First-principles data

Compound; Symmetry; System; Theory; Remark; Result; lab value
MgSnS2; P4/mmm; -; DFT (PBE); -; DOS within ~0.2 eV of EF 0.059 states/eV per atom; -
Fe₄CdB₄Pb; No. 65; -; DFT (PBE); -; computed Eg 0.00 eV; -
Sn₃TiO₈; No. 12; -; DFT (PBEsol); -; V/N 11.8 Å3/atom; -
YScV2O6; P-3m1; spins ferromagnetic; DFT (PBEsol); -; computed Eg 0.00 eV; -
Sr2RuNbO6; I4/m; -1.5% biaxial strain in the (001) plane; DFT-LDA; -; computed Eg 0.00 eV; -
PdSi; P4/nmm; -; DFT (PBE); without LO-TO splitting; highest Γ-point phonon frequency 342 cm⁻¹; -
Ga₃P₂N; No. 9; under uniaxial strain of +2% in the [100] direction; DFT (PBEsol); -; "lattice parameter a 6.384 Å; cell length b 10.82 Å; length of lattice vector c 6.225 Å; mass density 4.679 g cm⁻³; average nearest-neighbor distance ⟨dNN⟩ 2.103 Å; minimum distance from N to its nearest neighbors 1.983 Å"; -
Sn₂HfS₄Se₂; -; 2D sheet; DFT (PBEsol); doubtful; VBM depth below vacuum 6.41 eV; -
NiCo₂Fe₃; No. 123; -; DFT (PBE); -; "mass density 8.275 g cm⁻³; average nearest-neighbor distance ⟨dNN⟩ 2.458 Å; lattice parameter a 2.739 Å; length of lattice vector c 9.203 Å; average Ni-site bond length (12 nearest neighbors) 2.588 Å"; -
Si3Sb4; I-43d; -; PET-OMat-S (machine-learned potential); -; ΔHf 0.32 eV/atom; -
Sc₂O₃; No. 191; lattice parameters set to Y₂O₃ values; HSE06 hybrid DFT; -; computed Eg 2.92 eV; unstrained Sc2O3 (Ia-3): band gap 6.0 eV (approximate)
half-Heusler ZrNiSn; F-43m; +2% biaxial strain in the (001) plane, other dimensions held; PET-MAD-S 1.6 (machine-learned potential); -; minimum optical phonon frequency ω_min at the Γ point (imaginary modes negative) 178.0 cm⁻¹; -
Al₃NPAs; No. 156; under uniaxial strain of +0.75% in the [0001] direction; DFT (PBE); -; V/N 18.0 Å3/atom; -
PtZrSi₄; No. 38; -; DFT-LDA; -; computed Eg 0.00 eV; -
Ge2BiSb3Te8; -; sheet, +0.75% biaxial strain in its plane; PBE0@PBE; doubtful; VBM depth below vacuum 5.13 eV; -
SnZnCu₂SSe₃; No. 8; +1% isotropic strain within the (001) plane; PET-OMat-S (machine-learned potential); -; V/N 23.1 Å3/atom; -
WO₂; -; 2D sheet; DFT (PBE); -; computed Eg 1.38 eV; -
Mo₂W₂S₃Se₅; No. 156; -; PBE+D3(BJ); -; V/N 18.8 Å3/atom; -
VHfO₄; No. 18; -; r2SCAN meta-GGA; -; magnetic moment 0.17 μB per atom; -
ilmenite-type NbLiO₃; -; at a pressure of 12 GPa; r2SCAN meta-GGA; -; computed Eg 4.31 eV; NbLiO3 (trigonal, R3c) at ambient pressure: band gap 4.0 eV
Heusler AlRu₂Ti; No. 225; -; DFT (PBEsol); -; "mass density 8.411 g cm⁻³; average nearest-neighbor distance ⟨dNN⟩ 2.609 Å; lattice parameter a 6.025 Å; average Ru-site bond length (8 nearest neighbors) 2.609 Å"; -
In₂CdSe₄; No. 119; -; PBE+D3(BJ); -; "density of states at the Fermi level 0.364 states/eV per atom; total-energy difference E − E_I-42m 176.0 meV per atom"; -
R8 Si; -; -; RPBE; without LO-TO splitting; highest Γ-point phonon frequency 464 cm⁻¹; Si (Fd-3m): highest zone-centre phonon 520 cm⁻¹ (Raman scattering)
Zn₄SSeTe₂; No. 156; -; Stillinger-Weber (force field); -; V/N 24.9 Å3/atom; -